r2SCAN+rVV10 gives Nb₃PoBr₇ in P3m1 a density of states effective mass for electrons of 6.4 m0, an effective conduction band density of states (300 K) of 4.1e+20 cm⁻³, a ΔE to next CB of 0.63 eV, a hole effective mass m_h* of 9.0 m0, a hole density-of-states effective mass of 11 m0 and an effective density of states at the valence band edge at 300 K of 9.8e+20 cm⁻³.

r²SCAN predicts that HfNi₆Al in P4/mmm has an elastic shear modulus of 94.5 GPa, a modulus of elasticity of 245 GPa, a Poisson's ratio (μ) of 0.30, a density ρ of 9.85 g/cm³, a bulk modulus under hydrostatic loading of 201 GPa and a universal anisotropic index of 0.88.